Calculated properties

lithium fluoride (110)–hafnium(0001) interface by r2SCAN+rVV10 -> spacing 2.39 Å
S-terminated Ti₂SC(0001)–nickel(111) interface by r2SCAN+rVV10 -> spacing 1.89 Å
Re(0001) on Al-ended LiAlO2(101) (γ-LiAlO2 structure) by r2SCAN+rVV10 -> spacing 1.77 Å
lanthanum indate (001)–iridium(001) interface by r2SCAN+rVV10 -> spacing 1.52 Å